Computed values

Crystal; System; Functional; Remark; Result
a-Si-N-O (40 at.% N and 20 at.% O, balance Si); Ti-on-Si substitution, mean of the individual site values; HSE06; "this method missed its lab check in oxides; a learned potential made the glass; only 2 of 6 sites gave a value"; "vertical trap level above the valence band edge for q = -1 → -2 4.93 eV; vertical charge transition level below the CBM, charge -1 to -2 -0.27 eV"
a-Si0.62Y0.38O1.81; -; r²SCAN+rVV10; a learned potential made the glass; "mean Born effective charge (BEC) on oxygen atoms -1.88 e; mean Born effective charge (BEC) on silicon atoms 3.24 e; mean Born effective charge (BEC) on yttrium atoms 3.63 e"
a-SiBCH (atomic ratio Si:B:C:H = 15:10:43:32, density 2.327 g/cm³); -; r²SCAN+rVV10; a learned potential made the glass; "mean Born effective charge (BEC) on boron atoms 1.34 e; mean Born effective charge (BEC) on carbon atoms -1.15 e; mean Born effective charge (BEC) on hydrogen atoms -0.02 e; mean Born effective charge (BEC) on silicon atoms 2.44 e"
a-SiNH (atomic ratio Si:N:H = 48:23:29, density 2.464 g/cm³); -; r²SCAN+rVV10; a learned potential made the glass; pressure 6.0 GPa
amorphous Hf56Nb22La16Y6 oxide; -; r2SCAN; a learned potential made the glass; static relative permittivity 19.475
amorphous silicon aluminum oxynitride (Si0.91Al0.09O1.702N0.168); -; r²SCAN+rVV10; a learned potential made the glass; "mass density ρm 2.305 g/cm³; Young's modulus E 80.741 GPa; average cation coordination 3.995; average bond length 1.646 Å; formation energy per atom (E_form) -2.762 eV per atom"
a-Mg0.38Al0.31Si0.2Na0.11O1.3; -; r²SCAN+rVV10; "a learned potential made the glass; this method failed its lab check; its conductivities tend to be low"; "harmonic Allen-Feldman heat conductivity at 300 K 1.13 W m⁻¹ K⁻¹; Dth at 300 K 0.485 mm²/s"
amorphous B50Si36Al8Ca6 oxide; -; r²SCAN+rVV10; a learned potential made the glass; "mean Born effective charge (BEC) on aluminum atoms 2.63 e; mean Born effective charge (BEC) on boron atoms 2.19 e; mean Born effective charge (BEC) on calcium atoms 2.32 e; mean Born effective charge (BEC) on oxygen atoms -1.57 e; mean Born effective charge (BEC) on silicon atoms 3.21 e"
a-O-W (25 at.% W, balance O); N-on-O substitution, mean of the individual site values; HSE06; "this method missed its lab check; a learned potential made the glass"; "vertical trap level above the valence band edge for q = 0 → +1 0.14 eV; vertical charge transition level below the CBM, charge 0 to +1 3.62 eV; vertical trap level above the valence band edge for q = 0 → -1 3.39 eV; vertical charge transition level below the CBM, charge 0 to -1 0.37 eV; vertical trap level above the valence band edge for q = -1 → 0 0.48 eV; vertical charge transition level below the CBM, charge -1 to 0 3.29 eV"
a-Te0.67Si0.17Se0.16; -; r²SCAN with HSE06's shift; a learned potential made the glass; n (λ = 1550 nm) 3.738
a-Si0.64Mg0.24Al0.12O1.7; -; a learned potential; -; "ρ_mass 2.420 g/cm³; atomic density 72.540 atoms/nm³; mean coordination of the cations 4.183"
amorphous Zr71Au19Cu10; -; r2SCAN; a learned potential made the glass; Kubo–Greenwood ρdc at 300 K 172 μΩ·cm